Calculated properties

With r2SCAN+rVV10, we obtain for a surface Hf atom (bonded to 6 O and H; 1.6 Å below the adsorbate-free surface's top heavy atom) beside the adsorbed product of the step O-Hf(NEtMe)3* → O-HfH(NEtMe)2* + MeN=CHMe (earlier: Hf(NEtMe)4 binds at O-H and loses NEtMe as HNEtMe) on hydroxylated m-HfO<sub>2</sub>(-111) with terminal and bridging OH coverages of 2.3 and 2.3 nm⁻² (surface concentration Γ = 0.76 nm⁻²) (remark: the product may have lower forms) a smallest bond length d(Hf–O) of 2.02 angstrom, a d<sub>max</sub>(Hf–O) of 2.20 angstrom and a Hf–H bond length of 2.03 angstrom.